DFT results

According to rev-vdW-DF2, FeSe in Cmme, #67 has a computed band gap of 0.00 eV.
At the WC level, CdZnTe2 in P3m1, #156 (biaxially strained by +2% in the (0001) plane) shows a computed band gap of 0.58 eV.
At the PBEsol level, Cd2STe in P3m1, #156 (remark: doubtful: the gap is so narrow that the bands may be crossed or inverted) shows a computed band gap of 0.02 eV.
Experimentally, BP (zinc blende, F-43m) has a band gap of 2.0 eV. According to HSE06, wurtzite BP in P63mc has a computed band gap of 1.80 eV.
At the PW91 level, Al6As5Sb in P3m1, #156 (biaxially strained by +1% in the (0001) plane) shows a computed band gap of 0.62 eV.
Experiment gives Ag2ZnGeS4 (I-42m) a band gap of 2.5 eV (tetragonal). According to HSE06@PBE, stannite Ag2ZnGeS4 has a computed band gap of 1.66 eV.
According to HSEsol, Rb2KAsF6 in Fm-3m, #225 (lattice parameters set to Rb2KInF6 values) has a computed band gap of 5.85 eV.
According to HSEsol, NaBiZr2O6 in R3, #146 (under 4 GPa pressure) has a computed band gap of 4.08 eV.
According to HSE06, SnGe2Se2Te in P3m1, #156 has a computed band gap of 0.54 eV.
At the PBEsol+SOC level, YRh2Si2 in I4/mmm, #139 (under 2 GPa pressure) shows a computed band gap of 0.00 eV.
At the PBEsol level, Ba4Zr3SnO12 in P4/mmm, #123 shows a computed band gap of 2.85 eV.
At the TPSS level, Hf4CN3 in Cmmm, #65 ((100) biaxial strain, ε∥ = +3%, ε⊥ = 0) shows a computed band gap of 0.00 eV.
According to PBEsol, MgGe3Zn2O6 in P3m1, #156 has a computed band gap of 0.66 eV.
At the PBEsol level, an isolated sheet of Pb2SSe shows a computed band gap of 1.24 eV.
At the rVV10 level, KHgCl3 in Pm-3m, #221 shows a computed band gap of 0.00 eV.
According to HSE06@PBE, NaLiTa2O6 in R32 has a computed band gap of 4.88 eV.
According to HSE06+D3(BJ)-ATM, Zr2N2O in C2/m, #12 has a computed band gap of 2.89 eV.
According to PBEsol0, YScAl2O6 in P2_1/c, #14 has a computed band gap of 5.58 eV.
At the MS2 level, MnFe2CoB2 in Cm shows a computed band gap of 0.00 eV.
At the r²SCAN level, HfWVC3 in P-3m1 (at 15 GPa) shows a computed band gap of 0.00 eV.
According to HSEsol, Lu2MoN2O2 in P-6m2 (at 2.5 GPa) has a computed band gap of 0.00 eV.
At the PBEsol+D3(BJ) level, Cd2SSe in P-4m2, #115 (ordering with P-4m2 symmetry, 33% of pairs unlike) shows a computed band gap of 0.62 eV.
According to HSE06@PBE, AgAsO2 in C2, #5 has a computed band gap of 3.56 eV.
According to GLLB-SC, KSe in P-62m, #189 has a computed band gap of 1.83 eV.
According to PBEsol, Ba3ZrSn2O9 in P4/mmm has a computed band gap of 1.60 eV.
As measured, unstrained RbCl (rocksalt, Fm-3m) has a band gap of 8.2 eV (80 K, direct, Γ15(3/2)-Γ1 interband threshold, optical absorption). According to HSE06@PBE, RbCl in Fm-3m, #225 (lattice parameters set to KCl values) has a computed band gap of 6.82 eV.
At the HSE06@PBE level, InGa2AlO6 in Cm, #8 (under 12 GPa pressure) shows a computed band gap of 4.10 eV.
At the LDA level, Ga4SbN3 in P-43m, #215 (lattice parameters set to Ga4AsN3 values) shows a computed band gap of 0.00 eV.
According to HSE06@PBE, an isolated sheet of WSSe (isotropic in-plane strain of -1.2%) has a computed band gap of 2.25 eV.
According to optB88-vdW, CuScOS in R3m, #160 (lattice parameters set to CuInOS values) has a computed band gap of 0.70 eV.
According to GFN1-xTB (tight binding), HfZr3S2Se6 in Pm, #6 (remark: doubtful: it relaxed to a cell whose proportions differ from the given one's by over 8%) has a computed band gap of 0.12 eV.
At the PBE level, Li2GeWO6 in R-3, #148 (biaxially strained by +1.2% in the (10-10) plane) shows a computed band gap of 2.56 eV.